DFT results

When Si2H6 adsorbed on Si-terminated MnP-type RhSi(011) (axes b < a < c) precovered with 4.4 PF3 per nm² (1.58 nm² surface supercell) is calculated with RPBE//rev-vdW-DF2 (remark: the same calculation in rev-vdW-DF2 missed its lab check on clean surfaces; an adsorbed state may be short-lived), the chemisorption or physisorption energy (negative if bound) is 0.19 eV.

We ran RPBE//rev-vdW-DF2 on Si3H8(ads) on NbSi2(10-12) (Si-term., 7.8 CH3O/nm² preadsorbed) (1.53 nm² surface supercell) (remark: the same calculation in rev-vdW-DF2 missed its lab check on clean surfaces; the surface itself rearranges; an adsorbed state may be short-lived; it may split as it lands) and found that its chemisorption or physisorption energy (negative if bound) is 0.21 eV.

When atomically adsorbed chlorine on Co-covered CoSi2(111) (Si-terminated, initial Co coverage 5.4 per nm²) (1.12 nm² surface supercell) is calculated with r2SCAN+rVV10//rev-vdW-DF2 (remark: the same calculation in rev-vdW-DF2 missed its lab check on clean surfaces; may include the slab's own magnetism), the chemisorption or physisorption energy (negative if bound) is -3.54 eV and the E_ads − E_ads(clean surface), positive if weaker is -0.17 eV.

We ran rev-vdW-DF2//r2SCAN+rVV10 on GaMe3 adsorbed on Si(100)-(2×1), with one Br on each dimer atom (molecular adsorption, coverage 0.85 nm⁻²) (remark: not checked against measurements; at best metastable, as a reacted form is lower in r2SCAN+rVV10) and found that its E_slab+ads − E_slab − E_ads,free is -0.36 eV.